{"formula": "AlN, layered hexagonal, buckling suppressed by constraint, cation-site dopants Ca (8.33%) and Zr (8.33%)", "case": "clamped to the wurtzite phase's (0001) plane at 0% biaxial strain, one quasi-random Al40Ca4Zr4N48 cell", "xc": "DFT-LDA", "remark": "not checked against measurements", "energy referenced to the wurtzite film [meV per formula unit]": 323.0}
{"formula": "In-doped layered hexagonal GaN (8.33% of cation sites, layers held flat)", "case": "clamped to the wurtzite phase's (0001) plane at +1% biaxial strain, one quasi-random Ga44In4N48 cell", "xc": "GGA-PBEsol", "remark": "not checked against measurements", "energy referenced to the wurtzite film [meV per formula unit]": 495.3}
{"formula": "layered hexagonal (held flat) ZnO with Cd on 8.33% of the cation sites", "case": "clamped to the wurtzite phase's (0001) plane at -1% biaxial strain, one quasi-random Zn44Cd4O48 cell", "xc": "HSE06 on r2SCAN+rVV10 geometries", "remark": "not checked against measurements", "energy referenced to the wurtzite film [meV per formula unit]": 354.7}
{"formula": "layered hexagonal (held flat) AlN with Mg on 16.7% of the cation sites and Ti on 16.7% of the cation sites", "case": "clamped to the wurtzite phase's (0001) plane at +3% biaxial strain, one quasi-random Al32Mg8Ti8N48 cell", "xc": "r2SCAN+rVV10", "remark": "not checked against measurements", "energy referenced to the wurtzite film [meV per formula unit]": 67.9}
{"formula": "AlN, layered hexagonal, buckling suppressed by constraint, cation-site dopants Mg (16.7%) and Hf (16.7%)", "case": "clamped to the wurtzite phase's (0001) plane at +2% biaxial strain, one quasi-random Al32Mg8Hf8N48 cell", "xc": "GGA-PBEsol", "remark": "not checked against measurements", "energy referenced to the wurtzite film [meV per formula unit]": 106.9}